We ran HISS on boron at an interstitial site (B_i) in monoclinic HfO2 (P2_1/c) (N↑ − N↓ equivalent to 0 μB at q = -1 and 1 μB at q = -2) (remark: one charge is never the lowest (negative U)) and found that its mass-weighted displacement ΔQ between charge states -1 and -2 is 3.43 amu^½ Å and its maximum ionic displacement between the -1 and -2 charge states is 0.41 angstrom.